Simulation summary

SiH3CH3 adsorbed on Si/Ti-terminated C54-TiSi2(131) (axes a < b < c) was studied in optB88-vdW//rev-vdW-DF2 (remark: the same calculation in rev-vdW-DF2 missed its lab check), where its adsorption energy (negative if bound) equals -1.09 eV and its formation energy (against CH4(g), SiH4(g) and H2(g)) equals -0.85 eV.